Within r²SCAN, Ag2BiIF4(100) (Pnma, no. 62) is found to have an ionisation energy of 5.94 eV.

Within r²SCAN, Zn2TaN3(100) (Cmc21, no. 36) is found to have an ionisation energy of 5.75 eV.

Within r2SCANh, MgBe2Zn2Po5 (C2, no. 5) is found to have a theoretical bandgap of 1.61 eV.

HgPdO2 (P21/c, no. 14) was studied in r2SCAN+rVV10, where its density equals 9.90 g cm⁻³, its E_compound − E_competing phases equals -1 meV atom⁻¹ and its E_coh equals 3.25 eV/atom.